Computed values

β-Si3N4, (0001) surface, 7.3-Å-thick slab by SevenNet-l3i5 (machine-learned potential) -> surface formation energy 2.71 J/m^2; vs experiment: Si3N4 (phase not stated): mean surface energy = 1.8 J/m² (clean powder)
chalcopyrite GaAgS2, (110) surface, 14.0-Å-thick slab by SevenNet-l3i5 (machine-learned potential) -> surface formation energy 0.35 J/m^2